compound  symmetry  case  method  remark  surface formation energy [J/m²]
BaMnFeAs2  I-4m2, #119  (100) surface, film thickness 5.9 Å  HSE03  doubtful: it includes the strain energy of another functional's geometry  0.98